DFT results

Calculations on C$_{4}$N$_{4}$Te$_{4}$ (C2/m) with PBE with spin-orbit coupling yield a bandgap with SOC (GGA-PBE) of 0.78 eV.